Calculated properties

O vacancy with added NH near the interface of amorphous Al2O3 on amorphous SiO2, 1.2 Å deep in a-Al2O3, measured from interface 1
functional: TASK
remark: one site in one model; shallow levels aren't counted; the passivant doesn't stay bonded at the defect; a charge that is stable in HSE06 wasn't tried in r2SCAN
lowest-formation-energy charge state with the Fermi level at the valence band edge of amorphous Al2O3: 2 e
stable charge state at the CBM of amorphous Al2O3: 0.00 e